Within r²SCAN, the ML WS$_2$/amorphous ZrO$_2$ interface (remark: a learned potential made the glass; this method failed its lab check) is found to have a gate dielectric density of 5.262 g/cm³ and an ion-clamped dielectric constant of the insulator of 4.525. Within r2SCAN with HSE06 band edges, the YSb/InP(110) interface (remark: this method failed a lab check: a barrier's change between two contacts on one III–V crystal; this method failed a lab check: a barrier's change between two nitrides or other such compounds on Si or Ge) is found to have a φ$_{Bn}$ of -0.05 eV and a φ$_{Bp}$ of 1.39 eV. Within r2SCAN+rVV10 with HSE06 band edges, Pb(001) on top of Ta$_2$O$_5$(110) (B-type pentoxide structure) is found to have a φ$_{Bn}$ of 1.73 eV. Within r2SCAN+rVV10, a film of trigonal GeO$_2$(10-10) on face-centered cubic Al(111) (remark: this method missed its lab check) is found to have a zero-frequency relative permittivity of the film's bulk crystal in the out-of-plane direction of 6.02 and an ion-clamped dielectric constant of the film's bulk crystal perpendicular to the film plane of 2.99.